| crystal | case | functional | remark | result |
|---|---|---|---|---|
| the gas-phase dissociative electron attachment e⁻ + TiCpCl3 → TiCpCl2 + Cl⁻ | - | PBE0-D3(BJ)//ωB97X-D3(BJ) | not checked against measurements | thermochemical threshold energy at 0 K 0.03 eV |
| cod adsorbed on Al/Ir-terminated IrAl(110) | cod: 1,5-cyclooctadiene | rev-vdW-DF2 | this method missed its lab check | adsorption energy (negative if bound) -1.85 eV; formation energy (against CH4(g) and H2(g)) 6.33 eV |
| the aqueous equilibrium [Fe(H2O)6]²⁺ + C6H4N3⁻ ⇌ [Fe(C6H4N3)(H2O)5]⁺ + H2O | ligand, in any protonation state: benzotriazole | LC-ωPBE-D3(BJ)/SMD//B3LYP-D4 with no outer waters | the same calculation in ωB97M-V/SMD missed its lab check; the method's mean absolute error on like measurements is 8.8 log units | log10 of the binding constant at 25 °C 7.2 |
| reaction [Cu(NH₂OH)(H₂O)₃]⁺ ⇌ [Cu(NH₂OH)(OH)] + 2 H₂O + H⁺ in aqueous solution | ligand, in any protonation state: hydroxylamine | ωB97M-V/SMD//B3LYP-D4 with no outer waters and a literature proton hydration energy | this method missed its lab check; the method's mean absolute error on like measurements is 4.1 log units | pKa at 25 °C 5.1; standard Gibbs energy of reaction at 25 °C 29.0 kJ/mol |
| initially bare Si0.5Ge0.5(100), with buckled dimers (p(2×2)), after adsorbing 6.5 Br per nm² | reaction Br(g) → Br(surface), in-plane supercell area: 1.23 nm2 | rev-vdW-DF2//r2SCAN+rVV10 | r2SCAN+rVV10 missed its lab check on metals; one random arrangement of the alloy | mean reaction energy (from zero up to this coverage) -3.18 eV |
| amorphous In-Ga-Zn-O (In:Ga:Zn = 1:1:4) | In atom (with a share of the trapped electrons; neighbours O at 2.16, 2.24 and 2.33 Å; nearest metal Zn at 2.65 Å; 4.11 Å from the defect) at an O vacancy holding one H (charge -1; as H on metal; the missing O was bonded to 1 Ga and 3 Zn; nearest metals Ga at 1.7 Å, Zn at 2.0 Å, Zn at 2.5 Å, Zn at 2.6 Å and Zn at 3.3 Å) | r2SCAN | such values missed their lab check, which had only other elements; a learned potential made the glass; it may ionize in a larger cell; metals trap two of the electrons, and in HSE06 such forms are almost never as stable as charge +1; includes a lasting rearrangement of the glass | quadrupole coupling C_Q of ¹¹⁵In -365 MHz; field-gradient asymmetry η 0.13 |
| single gas-phase pair of neutral Co and Ir atoms | unrestricted formalism, lowest electronic state obtained | scalar-relativistic r2SCAN | - | net number of unpaired spins (0.9 Å apart) 2; net number of unpaired spins (1 Å apart) 2; net number of unpaired spins (1.1 Å apart) 2; net number of unpaired spins (1.2 Å apart) 2; net number of unpaired spins (1.3 Å apart) 2; net number of unpaired spins (1.4 Å apart) 2 |
| amorphous In-Zn oxide (In:Zn = 5:1) | In atom (bonded to 5 O; 2.74 Å from the defect) at an O vacancy (charge +2; the missing O was bonded to 3 In; nearest metals In at 2.0 Å, In at 2.3 Å, In at 2.7 Å, In at 3.2 Å and In at 3.3 Å) | HSE06 on r2SCAN geometries | such values missed their lab check, which had only other elements; a learned potential made the glass | quadrupole coupling C_Q of ¹¹⁵In 380 MHz |
| clean C54-TiSi₂(001) surface | MoO2Cl2 adsorbed, 1.57 nm² periodic slab model | r2SCAN+rVV10 | the slab has a lower form | change in the cell's dipole moment on adsorption (positive if its positive end points outward) -0.52 e Å; change in work function on adsorption 0.57 eV; zero-point correction to the adsorption energy 0.02 eV; harmonic entropy of adsorption (250 °C, 1 bar) -211 J/(mol K) |
| gaseous FeS⁺ | sextet, cation of: iron monosulfide | ωB97M-V//ωB97X-D3(BJ) | the quartet is spin-contaminated, so the true gap may differ much; a ground state's spin is unsure | electronic energy of the quartet relative to the sextet 0.04 eV |
| InGaZnO₄ with an amorphous structure | O atom (neighbours Zn at 1.95 Å (which has 4 O), Zn at 1.98 Å (3 O), In at 2.08 Å (5 O), Zn at 2.23 Å (5 O); 2.74 Å from the defect) at an O vacancy holding one H (charge -1; as H on metal; the missing O was bonded to 2 In, 1 Ga and 1 Zn; nearest metals In at 1.6 Å, In at 2.0 Å, Zn at 2.2 Å, Ga at 3.3 Å and Ga at 3.4 Å) | LAK on r2SCAN geometries | such values missed their lab check; a learned potential made the glass; metals trap two of the electrons, and in HSE06 such forms are almost never as stable as charge +1 | quadrupole coupling C_Q of ¹⁷O 2.17 MHz; field-gradient asymmetry η 0.53 |
| gaseous SOCl2 | name: thionyl chloride | ωB97X-D3(BJ) | - | S-O distance 1.434 Å; S-Cl distance (center to ligand) 2.060 Å; Cl-S-Cl angle 97 degrees; Cl-S-O angle 107 degrees |
| vacant O site near the interface of amorphous Al₂O₃ on bixbyite-phase In₂O₃(001) | 2.4 Å into the bixbyite In2O3 from interface 1, at a site bonded to 4 In | TASK | one site in one model; the same calculation in HSE06 missed its lab check | transition level above valence band of bixbyite In2O3 (+2/0) 2.07 eV |
| gaseous Rh(MeCp)⁻ | quartet, anion of: (methylcyclopentadienyl)rhodium | ωB97X-D3(BJ) | - | zero-point energy 2.997 eV |
| substrate-free Hf₀.₅Zr₀.₅O₂ film with a thickness of 8 cation layers, cut parallel to the (001) plane of the polar Pca21 crystal | polar c axis, alternating Hf and Zr planes, 2 H₂O adsorbed on each surface per 26 Å² cell, surfaces labeled by the as-cut polarization | r2SCAN+rVV10 | not checked against measurements | energy of the crystal that it was cut from relative to the bulk monoclinic (P21/c) phase 39.3 meV per cation |
| Si_C defect near the polar-face SiO₂/4H-SiC interface | interface 2: SiO₂ on the (000-1) C-polar face of 4H-SiC, site 5.8 Å into the 4H-SiC, 4 Si neighbours | TASK | one site in one model; the same calculation in HSE06 missed its lab check | effective correlation energy U (charge +1) 0.50 eV |